{"formula": "film of cubic aluminum phosphide (110) on tetragonal copper gallium sulfide (101), lattice match 2", "xc": "r2SCAN+rVV10", "ideal work of separation (W_sep) [J m-2]": 0.853, "shortest distance across the interface [Å]": 2.15, "interface dipole [eV]": -0.264}
{"formula": "cadmium(0001)/Ti-terminated lead titanate (100)", "xc": "r2SCAN+rVV10", "remark": "this method failed a lab check: a work of adhesion's change between two substrates", "separation work [J m-2]": 0.680, "W_adh (upper limit 2 × metal surface energy) [J m-2]": 0.684, "θc [degrees]": 60.8}
{"formula": "film of hexagonal strontium(0001) on cubic potassium chloride (100)", "xc": "r2SCAN+rVV10", "remark": "this method failed a lab check: work of separation", "ideal work of separation (W_sep) [J m-2]": 0.179}
{"formula": "film of cubic potassium fluoride (100) on cubic cadmium selenide (100)", "xc": "r2SCAN+rVV10", "ideal work of separation (W_sep) [J m-2]": 0.356, "shortest distance across the interface [Å]": 2.30, "interface dipole [eV]": -1.58}